Calculated properties

rev-vdW-DF2//r²SCAN+rVV10 run on a-Al2O3 with a surface OH coverage of 7.2 per nm², reaction C8H17S* → C8H16 + SH* at a full inhibitor layer of 1-octanethiol (bound by OctSH + OH* → C8H17S* + H2O; 4.5 per nm²), 1.11 nm² cell (remark: r2SCAN+rVV10 missed its lab check on layers' densities and losses; one patch of a glass that a learned potential made; the slab has a lower form) finished: barrier height = 2.17 eV, reaction energy before product desorption = 0.90 eV, reaction energy to the separated products = 1.39 eV, byproduct desorption energy, E_des = 0.49 eV